DFT results

[DFT (r2SCAN)] Na2InCO7P (space group P2_1/m, No. 11): V/N = 13.3 Å^3/atom
[r2SCAN+rVV10] ThZnBa2Te5 (space group Cmc2_1, No. 36): calculated SOC-corrected minimum direct gap = 0.87 eV
[DFT (r2SCAN)] hexagonal close-packed palladium: ρ × λ (worst axis) = 6.30 ×10⁻¹⁶ Ω m², spin polarization of the current = -12 %
[r2SCAN+U] CrNb3P6O24 (space group R3, No. 146): magnetization = 0.073 T